Computed values

r²SCAN gives Cu13Ge3MoS16 in #218 an abs. cross section per particle volume (small sphere in water, 400–700 nm) of 14 μm²/μm³ and an abs. cross section per particle volume (small sphere in water, 700–1350 nm) of 3.4 μm²/μm³. r²SCAN gives Nb3TaTi in #12 an abs. cross section per particle volume (small sphere in water, 400–700 nm) of 15 μm²/μm³ and an abs. cross section per particle volume (small sphere in water, 700–1350 nm) of 3.5 μm²/μm³. r²SCAN gives Pt4MgCa in #216 an abs. cross section per particle volume (small sphere in water, 400–700 nm) of 18 μm²/μm³ and an abs. cross section per particle volume (small sphere in water, 700–1350 nm) of 5.0 μm²/μm³. r²SCAN predicts that GaCaGe in #12 has an abs. cross section per particle volume (small sphere in water, 400–700 nm) of 9.4 μm²/μm³ and an abs. cross section per particle volume (small sphere in water, 700–1350 nm) of 3.7 μm²/μm³.